* the reaction SiIOC(CH3)(CHC(CH3)(O))* → SiOC(CH3)(CHC(CH3)(O))* + I* on Ni/Si-terminated NiSi(111): harmonic transition-state theory on r²SCAN+rVV10//rev-vdW-DF2 (remark: the same calculation in rev-vdW-DF2 missed its lab check on barriers; the surface itself rearranges) log10 of the backward rate constant in site⁻¹ s⁻¹ at 300 °C and unit coverages 3.8
* the reaction CH3C* → CH3* + C* on Al/Co-terminated CoAl(110): harmonic transition-state theory on rev-vdW-DF2 (remark: this method missed its lab check on barriers; a lower minimum than the products' lies just after the saddle) log10 of the backward rate constant in site⁻¹ s⁻¹ at 300 °C and unit coverages 4.4
* the reaction SiF3N(CH3)2* → N(CH3)2* + SiF3* on Si-terminated hexagonal MoSi2(10-11): harmonic transition-state theory on RPBE//rev-vdW-DF2 (remark: the saddle is mainly another motion than the bond's breaking) log10 of the backward rate constant in site⁻¹ s⁻¹ at 300 °C and unit coverages 3.4, log10 of the reactive sticking probability at 300 °C -15.9
* the reaction cyclo[CH(CH3)CH2CH2CH2CH2]* → cyclo[C(CH3)CH2CH2CH2CH2]* + H* on Ru(0001): harmonic transition-state theory on RPBE//rev-vdW-DF2 log10 of the backward rate constant in site⁻¹ s⁻¹ at 300 °C and unit coverages 8.0, log10 of the reactive sticking probability at 300 °C -17.5
* *AlH(CH3)2Cl → *Al(CH3)2Cl + *H on theta-CuAl2(001) (Al-terminated): harmonic transition-state theory on rev-vdW-DF2 (remark: this method missed its lab check on barriers) log10 of the backward rate constant in site⁻¹ s⁻¹ at 300 °C and unit coverages 11.0
* SiH2Cl2* → SiH2Cl* + Cl* on Ir(111): harmonic transition-state theory on rev-vdW-DF2 (remark: this method missed its lab check on barriers; it probably has a faster way to split; only an estimate, as no saddle converged; a reactant or product has no intact minimum) log10 of the backward rate constant in site⁻¹ s⁻¹ at 300 °C and unit coverages 0.4
* WOI4* → WOI3* + I* on W(110): harmonic transition-state theory on r²SCAN+rVV10//rev-vdW-DF2 (remark: the same calculation in rev-vdW-DF2 missed its lab check on barriers; a reactant or product has no intact minimum) log10 of the backward rate constant in site⁻¹ s⁻¹ at 300 °C and unit coverages 2.8
* the reaction Co(tmeda)Cl2* → CoCl2* + tmeda* on Co(0001), tmeda: tetramethylethylenediamine: harmonic transition-state theory on r²SCAN+rVV10//rev-vdW-DF2 (remark: the same calculation in rev-vdW-DF2 missed its lab check on barriers; a lower path, on which other bonds change too, may exist; the barrier may be far too high, as the path may not begin at the reactant's lowest pose; it probably has a faster way to split; only an estimate, as no saddle converged) log10 of the backward rate constant in site⁻¹ s⁻¹ at 300 °C and unit coverages 1.8, log10 of the reactive sticking probability at 300 °C 0.0
* reaction OH* → H* + O* on Al-terminated RuAl(100) precovered with 20.5 O per nm², supercell area of 1.07 nm²: harmonic transition-state theory on optB88-vdW//rev-vdW-DF2 (remark: the same calculation in rev-vdW-DF2 missed its lab check on clean surfaces' barriers; the surface itself rearranges; an adsorbed state may be short-lived; the layer has a lower arrangement that the search missed; the barrier may be too high, as the path starts above the reactants' lowest state; the saddle has no imaginary mode on a rigid slab; may include a further rebuilding of the surface) log10 of the backward rate constant in site⁻¹ s⁻¹ at 300 °C and unit coverages -6.4
* bond-breaking step HCOOH* → HCOO* + H* on oxygen-precovered molybdenum (110), 6.2 O nm⁻², supercell area of 1.12 nm²: harmonic transition-state theory on r²SCAN+rVV10//rev-vdW-DF2 (remark: the same calculation in rev-vdW-DF2 missed its lab check on clean surfaces' barriers; the barrier may be too high, as the path starts above the reactants' lowest state) log10 of the backward rate constant in site⁻¹ s⁻¹ at 300 °C and unit coverages -1.4
* elementary step SiH2SiH2_ad → 2 SiH2_ad on Si-terminated TaSi2(10-12): harmonic transition-state theory on r²SCAN+rVV10//rev-vdW-DF2 (remark: the same calculation in rev-vdW-DF2 missed its lab check on barriers) log10 of the backward rate constant in site⁻¹ s⁻¹ at 300 °C and unit coverages 8.9
* elementary step SiH3Cl* + * → SiH3* + Cl* on C54-TiSi2(111) with Si termination: harmonic transition-state theory on optB88-vdW//rev-vdW-DF2 (remark: the same calculation in rev-vdW-DF2 missed its lab check on barriers) log10 of the backward rate constant in site⁻¹ s⁻¹ at 300 °C and unit coverages 6.8, log10 of the reactive sticking probability at 300 °C -4.2
* the reaction BH3* → BH2* + H* on Rh(111) precovered with 7.0 Cl per nm², 1.01 nm² cell: harmonic transition-state theory on optB88-vdW//rev-vdW-DF2 (remark: the same calculation in rev-vdW-DF2 missed its lab check on clean surfaces' barriers) log10 of the backward rate constant in site⁻¹ s⁻¹ at 300 °C and unit coverages 10.4
* reaction Rh(CH3CH(CH2)CH3)(PF3)2* → Rh(CH3C(CH2)CH3)(PF3)2* + H* on Al/Rh-terminated RhAl(110): harmonic transition-state theory on rev-vdW-DF2 (remark: this method missed its lab check on barriers; a bond is so stretched that an adsorbate may be little more than its pieces; further bonds break past the saddle) log10 of the backward rate constant in site⁻¹ s⁻¹ at 300 °C and unit coverages 5.3
* reaction Co(iPr-dad)2* → Co(CH3CH(CH3)NCHCNCH(CH3)CH3)(iPr-dad)* + H* on Co/Si-terminated CoSi(100), iPr-dad: 1,4-diisopropyl-1,4-diazabutadiene: harmonic transition-state theory on rev-vdW-DF2 (remark: this method missed its lab check on barriers) log10 of the backward rate constant in site⁻¹ s⁻¹ at 300 °C and unit coverages -10.3, log10 of the reactive sticking probability at 300 °C 0.0
* SiCl2I2* → SiCl2I* + I* step on the Ni-terminated δ-Ni2Si(100) slab (axes b < a < c): harmonic transition-state theory on optB88-vdW//rev-vdW-DF2 (remark: the same calculation in rev-vdW-DF2 missed its lab check on barriers; a bond is so stretched that an adsorbate may be little more than its pieces; the barrier may be too low, as DFT didn't follow the whole path) log10 of the backward rate constant in site⁻¹ s⁻¹ at 300 °C and unit coverages -5.2
* surface reaction AlHI2_ads → AlI2_ads + H_ads on IrAl(110), Al/Ir termination: harmonic transition-state theory on r²SCAN+rVV10//rev-vdW-DF2 (remark: the same calculation in rev-vdW-DF2 missed its lab check on barriers) log10 of the backward rate constant in site⁻¹ s⁻¹ at 300 °C and unit coverages 10.4, log10 of the reactive sticking probability at 300 °C 0.0
* the reaction H2O* + I* → HI* + OH* on Si-terminated NiSi2(111): harmonic transition-state theory on RPBE//rev-vdW-DF2 (remark: no saddle was found on the path) log10 of the backward rate constant in site⁻¹ s⁻¹ at 300 °C and unit coverages 12.4
* cleavage of iodine from surface-bound WO2I, with WO2 and I both staying adsorbed, on tetragonal WSi2(112) terminated by silicon: harmonic transition-state theory on RPBE//rev-vdW-DF2 (remark: the surface itself rearranges) log10 of the backward rate constant in site⁻¹ s⁻¹ at 300 °C and unit coverages 10.3
* the reaction Mo((CH3)3CN)(NH3)* → Mo((CH3)3CNH)(NH2)* on Mo/N-terminated β-Mo2N(001): harmonic transition-state theory on optB88-vdW//rev-vdW-DF2 (remark: the same calculation in rev-vdW-DF2 missed its lab check on barriers; the program warned about an electronic state) log10(k_−1/s⁻¹), reverse step, T = 300 °C -5.4
* Al(CH3CH(CH2)CH3)2(ad) + TiCl4(ad) → Al(CH3CH(CH2)CH3)2Cl(ad) + TiCl3(ad) on γ-TiAl(110) (Al-terminated): harmonic transition-state theory on optB88-vdW//rev-vdW-DF2 (remark: the same calculation in rev-vdW-DF2 missed its lab check on barriers; the program warned about an electronic state) log10 of the backward rate constant in site⁻¹ s⁻¹ at 300 °C and unit coverages 11.6
* surface reaction H2O_ads + Cl_ads → HCl_ads + OH_ads on Al-terminated Al3Ti(110): harmonic transition-state theory on r²SCAN+rVV10//rev-vdW-DF2 (remark: the same calculation in rev-vdW-DF2 missed its lab check on barriers) log10 of the backward rate constant in site⁻¹ s⁻¹ at 300 °C and unit coverages 9.9
* elementary step SiH2SiH2_ad → 2 SiH2_ad on Si-terminated CoSi2(111): harmonic transition-state theory on rev-vdW-DF2 (remark: this method missed its lab check on barriers; no saddle was found on the path) log10 of the backward rate constant in site⁻¹ s⁻¹ at 300 °C and unit coverages 12.4
* cleavage of hydrogen from surface-bound CH3O, with HCHO and H both staying adsorbed, on NbSi2(10-12) terminated by silicon: harmonic transition-state theory on rev-vdW-DF2 (remark: this method missed its lab check on barriers; the surface itself rearranges) log10 of the backward rate constant in site⁻¹ s⁻¹ at 300 °C and unit coverages 2.2